Computed values

We ran N12 on CuSbTe [Pmn2_1] (using the NiSbTe cell parameters) and found that its density of electronic states g(E) within roughly 0.2 eV on either side of the Fermi level is 0.387 states/eV per atom.

When Ga2Al2N3As [P3m1] is calculated with optB88-vdW, the density of electronic states g(E) within roughly 0.2 eV on either side of the Fermi level is 0.137 states/eV per atom.

We ran PBEsol on FeCo4Ge3 [P4/mmm] and found that its density of electronic states g(E) within roughly 0.2 eV on either side of the Fermi level is 0.858 states/eV per atom, its spin polarization P close to the Fermi level is -47.22 % and its highest spin moment of any atom is 2.824 μB.

When GaNiTi [P-62m] (-1% (10-10) biaxial strain) is calculated with LDA, the density of electronic states g(E) within roughly 0.2 eV on either side of the Fermi level is 0.674 states/eV per atom.

When NbMoNiAl [F-43m] is calculated with LDA, the density of electronic states g(E) within roughly 0.2 eV on either side of the Fermi level is 0.626 states/eV per atom and the average Fermi velocity is 2.538 10⁵ m/s.

We ran optPBE-vdW on CoMn2 [P-3m1] (remark: doubtful) and found that its density of electronic states g(E) within roughly 0.2 eV on either side of the Fermi level is 0.865 states/eV per atom, its spin polarization P close to the Fermi level is 51.64 % and its highest spin moment of any atom is 2.833 μB.

We ran r²SCAN+rVV10 on Sn3Ni2 [P-3m1] (using the Ni2In3 cell parameters) and found that its density of electronic states g(E) within roughly 0.2 eV on either side of the Fermi level is 0.464 states/eV per atom.

We ran PBEsol on Ni2YGeSb [I4mm] and found that its density of electronic states g(E) within roughly 0.2 eV on either side of the Fermi level is 0.467 states/eV per atom.

When CdNi2Ba [R-3m] is calculated with HSE06, the density of electronic states g(E) within roughly 0.2 eV on either side of the Fermi level is 0.420 states/eV per atom and the average Fermi velocity is 6.805 10⁵ m/s.

When Cd3Au2 [P-3m1] is calculated with HSE03, the density of electronic states g(E) within roughly 0.2 eV on either side of the Fermi level is 0.315 states/eV per atom.

When CrB [Cmcm] (+1.5% shear strain between [001] and [010]) is calculated with SCAN, the density of electronic states g(E) within roughly 0.2 eV on either side of the Fermi level is 0.595 states/eV per atom, the average Fermi velocity is 3.625 10⁵ m/s, the strain energy per atom is 1.318 meV atom⁻¹ and the shear stress component is 3.476 GPa.

When rock-salt aluminum arsenide [Fm-3m] is calculated with vdW-DF3-opt1, the density of electronic states g(E) within roughly 0.2 eV on either side of the Fermi level is 0.421 states/eV per atom, the average Fermi velocity is 7.425 10⁵ m/s and the total energy per atom referenced to the zinc-blende (B3) structure is 250.7 meV atom⁻¹.